Calculated properties

## C4H9NO4S (Pc)
HSE06+D3 results
lattice constant a: 6.977 Å
lattice constant b: 4.806 Å
lattice constant c: 12.14 Å
density: 1.537 g/cm³
mean distance to the nearest neighbour: 1.144 Å
β of the conventional cell: 117.5 °

## Ti3Co3RuAl (C2221)
PBEsol results
net magnetic moment: 0.2 μB/atom